Calculated properties

ZrTaSiGe (space group No. 6) / PET-MAD-S 1.6 (machine-learned potential) / formation enthalpy: -0.59 eV per atom
Nb3CN2 (space group No. 187) / GGA-PBE / lattice parameter a: 2.991 angstrom / length of lattice vector c: 8.611 angstrom / density ρ: 7.933 g/cm^3 / mean distance to the closest neighbouring atom: 2.232 angstrom / minimum distance from C to its nearest neighbors: 2.237 angstrom / distance from carbon to the furthest atom in its first coordination sphere: 2.237 angstrom
BiCuSeO (space group P4/nmm), +1.6% uniaxial strain along [100] / GGA-PBE / V/N: 17.8 A^3/atom
Hf2PtNiSn2 (space group No. 160) / MACE-MPA-0 (machine-learned potential) (remark: without LO-TO splitting) / maximum zone-center phonon frequency (no LO-TO splitting): 215 cm^-1
VPtNi (space group No. 47), ε_biax = +3% in the (001) plane, all other strains zero / GGA-PBE / density of states within about 0.2 eV of the Fermi energy: 0.895 states/eV per atom
Ta2Ge (space group P-3m1) / GGA-PBE / density of states within about 0.2 eV of the Fermi energy: 0.441 states/eV per atom / mean carrier speed at the Fermi energy: 3.716 10⁵ m/s
ScCoSn (space group Pnma) / GGA-PBE / net magnetization: 0.00 μB/atom
Bi2RuVO6 (space group No. 123) / vdW-DF-C09 / density of states within about 0.2 eV of the Fermi energy: 0.620 states/eV per atom / spin polarization around the Fermi energy: 52.60 % / highest spin moment of any atom: 0.901 Bohr magnetons